Formula & System & Method & Remark & E$_{ads}$ (negative for stable adsorption) [eV] \\
\hline
SOCl$_2$ on H-terminated Si$_{0.5}$Ge$_{0.5}$(100)-(2×1), with one H per dimer atom & coverage 0.82 per nm², intact & r2SCAN+rVV10 & not checked against measurements; one random arrangement of the alloy; at best metastable, as a reacted form is lower in r2SCAN+rVV10 & -0.36 \\